Task: estimate the r2SCAN result for Ba2Pt [P-3m1].
Answer: ρ 5.64 g/cm3, E_compound − E_competing phases -37 meV/atom, cohesion energy 3.97 eV per atom and density of states at the Fermi energy 0.46 per eV per atom

Task: estimate the r²SCAN+U result for RaHf3V8O24 [P-1].
Answer: ρ 5.07 g/cm3 and E_compound − E_competing phases 85 meV/atom

Task: estimate the r²SCAN+rVV10 result for PtSnS [Pca2_1].
Answer: ρ 9.94 g/cm3, E_compound − E_competing phases -114 meV/atom and cohesion energy 4.90 eV per atom
Measurements on PtSnS (orthorhombic) find a density of 10.06 g/cm³ (X-ray density).

Task: estimate the r2SCAN result for KCa2Ni2Os4P6 [I4/mmm].
Answer: ρ 7.71 g/cm3, E_compound − E_competing phases 9 meV/atom, cohesion energy 5.19 eV per atom and density of states at the Fermi energy 0.36 per eV per atom